Simulation summary

At the r²SCAN level, Sc3RhAl3Sn2 (space group P-62m) shows a stiffness matrix element C11 of 162 GPa, a stiffness matrix element C12 of 52.9 GPa, a stiffness matrix element C13 of 59.6 GPa, a stiffness matrix element C33 of 182 GPa and a stiffness matrix element C44 of 80.2 GPa.

According to r²SCAN+rVV10, Na2AuBi (space group Cmcm) has a stiffness matrix element C11 of 53.4 GPa, a stiffness matrix element C12 of 11.2 GPa, a stiffness matrix element C13 of 5.2 GPa, a stiffness matrix element C22 of 54.9 GPa, a stiffness matrix element C23 of 31.6 GPa and a stiffness matrix element C33 of 55.3 GPa.

At the r²SCAN level, ScZnGa4 (space group Immm) shows a stiffness matrix element C44 of 39.9 GPa, a stiffness matrix element C55 of 45.9 GPa and a stiffness matrix element C66 of 34.6 GPa.

According to r²SCAN+U, Ba3Fe2MoO9 (space group P-3m1) has a stiffness matrix element C11 of 265 GPa, a stiffness matrix element C12 of 95.3 GPa, a stiffness matrix element C13 of 74.1 GPa, a stiffness matrix element C33 of 284 GPa, a stiffness matrix element C44 of 62.4 GPa and a stiffness matrix element C14 of 27.9 GPa.